compound  symmetry  case  method  result  experiment
trigonal VHfS3Te  P3m1  (0001) biaxial strain, ε = +1.5%  r2SCAN+rVV10  strain normal to the (0001) plane -0.966 %  -
tetragonal Zn2AuMgGe  I4mm  -  PET-OMat-S (machine-learned potential)  bulk modulus 69 GPa  -
tetragonal FeYB  P4/nmm  -  PBEsol  elastic constant C13 50.04 GPa; elastic constant C33 97.83 GPa; elastic constant C44 44.51 GPa; largest spin moment on one atom 0.755 μB; magnetocrystalline anisotropy (positive for an easy axis) 0.033 meV/atom; magnetocrystalline anisotropy per volume (positive for an easy axis) 0.337 MJ/m³  -
orthorhombic AlAsO4  C2221  -  r2SCAN  energy of formation -2.20 eV/atom  AlAsO4 (P3121): formation enthalpy -1431.1 kJ/mol, or -2.4721 eV/atom (298.15 K)